First-principles data

A sheet of MgCdI4 (space group C2/m) (4 layers) was studied in PBE0@PBE, where its electron affinity equals 3.3 eV.
Within DFT-PBEsol, the (11-20) rhombohedral Al$_2$NP surface (space group R3m) (3.4-Å-thick slab) is found to have an electron affinity of 3.3 eV.
A (110) slab of orthorhombic cobalt nickel silicide (Co$_2$NiSi$_6$) (space group Immm) (9.2-Å-thick slab) was studied in DFT-PBE (remark: doubtful), where its density of states within about 0.2 eV of the Fermi level equals 0.360 states/eV per atom.
Within DFT-PBE, orthorhombic zirconium tantalum carbide (ZrTa$_2$C$_3$) (space group Immm) is found to have a volume of 12 Å³/atom.
Within DFT-PBEsol, trigonal indium aluminum phosphide (In$_2$AlP$_3$) (space group P-3m1) is found to have a density of states within about 0.2 eV of the Fermi level of 0.474 states/eV per atom.
Phosphorus substituting for sulfur (site 4 of 4) in 6R-TaS$_2$ (space group R3m) (1/16 substitution) was studied in r2SCAN+rVV10, where its lattice constant a equals 3.350 Å, its lattice constant c equals 35.66 Å, its mean distance from the doped site to its 3 nearest neighbours equals 2.454 Å and its change in volume per atom equals -0.497 %.
orthorhombic SnGeSi$_4$ (space group Imm2) was studied in HSE06@PBE, where its calculated smallest direct gap equals 0.839 eV.
Within DFT (LDA), a 2D sheet of trigonal SnSSe (space group P3m1) (4 ML) (remark: doubtful) is found to have an electron affinity of 5.7 eV.